Calculated properties

Calculations on Au3Ga2Bi2 (space group C2/m) with r2SCAN meta-GGA yield a worst-axis ρ_0λ of 29.2 ×10⁻¹⁶ Ω m². With r²SCAN+rVV10, we obtain for NaYTeS (space group R3m) a hull distance of 41 meV atom⁻¹, a cohesive energy of the solid of 4.59 eV/atom, a mass density of 4.26 g cm⁻³ and an E_form (SOC) of -1.822 eV/atom. With r2SCAN meta-GGA, we obtain for EuBiO2F (space group P2_1/m) a μ_Eu of 6.45 μB. Calculations on Bi3PoCl7 (space group P3m1) with r²SCAN+rVV10 yield a chlorine 3p band centre (filled states only, valence band top at zero) of -2.45 eV.